Computed values

With r2SCAN+rVV10, we obtain for PtGeO4 [C2/m] a gap slope with pressure of -6.6 meV/GPa, a theoretical gap slope with log volume of 0.29 eV, a theoretical least direct gap slope with log volume of 0.08 eV and a hydrostatic bulk modulus of 44.6 GPa.
Calculations on Ba4Ag3Al intermetallic [Pmm2] with r2SCAN yield a theoretical band gap of 0.00 eV.
With r2SCAN, we obtain for Ti4Co5Al intermetallic [P4/mmm] a unscreened plasma energy of free electrons of 3.83 eV, a least unscreened plasma energy over polarisations of 3.21 eV, a lowest plasmon of 16.37 eV, a sunlight absorbed by an opaque piece of 49 %, a daylight through a 10 nm film of 19 % and a width of hyperbolic range of 0.00 eV.
Calculations on praseodymium platinum boride (PrPt4B) [P6/mmm] with r2SCAN yield a nearest neighbours (Pt–B) of 2.20 Å, a nearest neighbours (Pt–Pt) of 2.74 Å and a nearest neighbours (Pr–Pt) of 3.14 Å.
Calculations on Ni2RhPt [I-4m2] with r2SCAN yield a mean Bader basin volume (Ni) of 10.3 Å³, a mean Bader basin volume (Rh) of 14.1 Å³ and a mean Bader basin volume (Pt) of 16.5 Å³.
With r2SCAN, we obtain for the 99Ru Mössbauer spectrum of Y4Ru3Ag intermetallic [P4/mmm] a mean isomer shift against Ru metal of -0.15 mm/s.
Calculations on Ag5Al [Cm] with r2SCAN yield a volume of 16.9 Å³/atom.
With r2SCAN, we obtain for CsC8 [P6/mmm] a colour CIELAB (L*) of 63, a colour CIELAB (a*) of 19, a colour CIELAB (b*) of 63 and a colour CIELAB (C*) of 66.
Calculations on the 193Ir Mössbauer spectrum of Ca3Ir2Si3 [Pnma] with r2SCAN yield an isomer shift against Ir metal (Ir) of 0.70 mm/s.
With r2SCAN, we obtain for strontium hafnium ruthenium oxide (Sr2HfRuO6) [Fm-3m] a magnetisation of 0.18 T and a spin polarisation at Fermi level of -100 %.
With r2SCAN, we obtain for ScNbMn4 intermetallic [R3m] a plasma frequency of 3.03 eV, a rms Fermi velocity of 2.68 ×10⁵ m/s, a resistivity times mean free path of 15.8 ×10⁻¹⁶ Ω m², a lowest plasma frequency of 2.98 eV, a highest plasma frequency of 3.05 eV and a resistivity times mean free path along best axis of 15.3 ×10⁻¹⁶ Ω m².
Calculations on potassium sodium neptunium oxide (K2NaNpO4) [P2/m] with r2SCAN yield a magnetic moment of 0.25 μB/atom.
With r2SCAN+SOC, we obtain for Cd(BF4)Br [C2/m] a valence spin splitting of 0.00 meV, a valence spin splitting coefficient α of 0.00 eV Å, a conduction spin splitting of 0.00 meV and a conduction spin splitting coefficient α of 0.00 eV Å.
With HSE06, we obtain for ZrNbO4F [P222_1] a theoretical band gap of 4.71 eV.
With r2SCAN, we obtain for Nb4C2SbS [P-6m2] a width of hyperbolic range of 0.00 eV and a mean interband ε2 from 800 to 2500 nm of 48.
With r2SCAN, we obtain for Y3Ru4Ga4 intermetallic [Immm] an electrons per atom (filled shells, Y 4d) of 2.0, a band centre from the Fermi level (filled shells, Y 4d) of -2.32 eV, an electrons per atom (filled shells, Ru 4d) of 7.4, a band centre from the Fermi level (filled shells, Ru 4d) of -2.03 eV, an electrons per atom (filled shells, Ga 4s) of 1.1 and a band centre from the Fermi level (filled shells, Ga 4s) of -6.77 eV.
Calculations on Sc2MgPt9 [P4/mmm] with r2SCAN yield an absorption of a small sphere in water (400 to 700 nm) of 8.4 μm²/μm³ and an absorption of a small sphere in water (700 to 1350 nm) of 5.3 μm²/μm³.
With r2SCAN+rVV10, we obtain for Sc4Bi2AsTe [P2/m] an interband ε2 (3 eV) of 14 and an interband ε2 (5 eV) of 8.4.
With r2SCAN+rVV10, we obtain for magnesium scandium gallium chloride (MgScGaCl6) [P-31c] an electron density of states mass of 5.3 m_e, an effective density of conduction states at 300 K of 3.1e+20 per cm³, a distance to the next conduction band of 0.00 eV, a hole mass of 0.88 m_e, a hole density of states mass of 0.86 m_e and an effective density of valence states at 300 K of 2e+19 per cm³.
With r2SCAN, we obtain for lanthanum iridium gold antimonide (La2Ir3AuSb4) [P-4m2] an electrons per atom (filled shells, La 5d) of 2.2, a band centre from the Fermi level (filled shells, La 5d) of -2.59 eV, an electrons per atom (filled shells, La 4f) of 0.2, a band centre from the Fermi level (filled shells, La 4f) of -1.67 eV, an electrons per atom (filled shells, Ir 5d) of 8.2 and a band centre from the Fermi level (filled shells, Ir 5d) of -2.80 eV.
With r2SCAN, we obtain for lanthanum nickel iridium antimonide (La2Ni3IrSb4) [P-4m2] a volume of 20.7 Å³/atom.
Calculations on MnAuZn2 [I4/mmm] with r2SCAN yield a mean Bader basin volume (Mn) of 12.3 Å³, a mean Bader basin volume (Au) of 21.4 Å³ and a mean Bader basin volume (Zn) of 13.0 Å³.
With r2SCAN, we obtain for Sr3OS2 [C2/c] a quadrupole coupling size (S) of 2.36 MHz and a highest NQR line (S) of 1.20 MHz.
Calculations on VPt9Ga2 intermetallic [P4/mmm] with r2SCAN yield a states at the Fermi level of 0.66 per eV per atom.
With r2SCAN, we obtain for LaCoRh2B [P4/mmm] an absorption of a small sphere in water (400 to 700 nm) of 13 μm²/μm³ and an absorption of a small sphere in water (700 to 1350 nm) of 3.3 μm²/μm³.
Calculations on CmBr2F [R3m] with r2SCAN+rVV10 yield a gap slope with pressure of -95.8 meV/GPa, a theoretical gap slope with log volume of 2.21 eV, a theoretical least direct gap slope with log volume of 1.66 eV, a log moment slope with log volume of 0.01 and a hydrostatic bulk modulus of 23.1 GPa.
Calculations on Nb14MoSn intermetallic [P4/mmm] with r2SCAN (remark: metallic, and in good metals electrons carry most of the heat) yield a bulk over shear modulus of 6.75, a longitudinal sound speed of 4.91 km/s, a transverse sound speed of 1.73 km/s, a mean sound speed of 1.96 km/s, a Debye temperature of 223 K and a minimum lattice thermal conductivity of 0.68 W/(m K).
Calculations on K3Sb7O9S3 [P6_3] with r2SCAN yield an electron effective mass of 1.50 m_e.
Calculations on cesium scandium uranium sulfide (Cs3Sc2US6) [C2/m] with r2SCAN+rVV10 yield a nearest neighbours (Sc–S) of 2.64 Å, a nearest neighbours (U–S) of 2.79 Å and a nearest neighbours (Cs–S) of 3.37 Å.
Calculations on ScFe5Ga7 [Imm2] with r2SCAN yield a volume of 14.2 Å³/atom.
Calculations on Co2Ni2Rh [C2/m] with r2SCAN yield a magnetisation of 1.28 T and a spin polarisation at Fermi level of -61 %.
Calculations on C9H19AlN2 [Pmmn] with r2SCAN+rVV10 yield a mean Bader basin volume (N) of 13.8 Å³, a mean Bader basin volume (H) of 6.8 Å³, a mean Bader basin volume (Al) of 4.4 Å³ and a mean Bader basin volume (C) of 10.8 Å³.